Computed values

At the DFT-r2SCAN level, a (101)-oriented K3BaTcSb3F24 surface (Pmm2) shows a surface energy of 0.21 J/m2. At the r2SCAN+rVV10, against HSE06's band edges level, interstitial H in B4As3S4 (P-3) shows a defect's donor level, below the conduction-band bottom of 1.12 eV, a defect's acceptor level, above the valence-band top of 1.18 eV, a defect's deepest level, from the nearer band edge of 0.92 eV and a formation energy of interstitial H⁺ at the valence-band top of 0.92 eV. According to DFT-r2SCAN, La2Pd6Cu (Fm-3m) has a formation energy of -0.69 eV/atom. At the DFT-HSE06 level, Be3Nb2N4 (P63/mmc) shows a calculated band gap of 1.58 eV. At the an optimally tuned hybrid (PBE-based) level, Dy4O5S (P-3m1) (remark: 4f levels left out) shows a calculated excess of the least direct gap over the band gap, by the optimally tuned hybrid of 0.21 eV, a tuned share of exact exchange at short range of 33.6 % and a spread of the Wannier function that it's tuned on of 2.22 Å². At the DFT-r2SCAN level, beta-CrPO4 shows a formation energy of -2.42 eV/atom. At the DFT-r2SCAN level, the (110) surface of W3Al (P4/mmm) shows a surface energy of 2.30 J/m2. At the DFT-r2SCAN level, a (113)-oriented Sc4Ag3Ga surface (P4/mmm) shows a surface energy of 1.40 J/m2. According to DFT-PBEsol, Re9Al8Si10 (I4mm) has a formation energy of -0.49 eV/atom. At the DFT-r2SCAN level, ScCuAl2 (P4/mmm) shows a formation energy of -0.36 eV/atom. At the DFT-HSE06 level, Ac2O3 (Ia-3) shows a calculated least direct gap of 4.12 eV and a density of 8.16 g/cm³. Measurements on Ac2O3 (hexagonal La2O3 type, P-3m1) find a density of 9.19 g/cm³ (X-ray diffraction). At the DFT-r2SCAN level, CaNiGa (P4/nmm) shows a calculated band gap of 0.00 eV.